Computed values

Compound & Space group & Method & Result \\
\hline
lanthanum nickel tin hydride (LaNiSnH$_{2}$) & P6$_{3}$/mmc, #194 & r2SCAN+rVV10 & largest principal value of ω$_{p}$ 4.79 eV; plasma frequency ratio (largest/intermediate) 1.5 \\
Y$_{4}$SiS$_{3}$ & I4/mmm, #139 & linear response in PBEsol & electron-phonon coupling parameter λ$_{el}$-ph 0.30 \\
cesium barium niobium oxide (CsBa$_{2}$Nb$_{3}$O$_{10}$) & P4/mmm, #123 & r²SCAN & net magnetization 0.00 μB per atom \\
K2LiCaAg & P4/nmm & r²SCAN & E$_{f}$ -0.07 eV/atom \\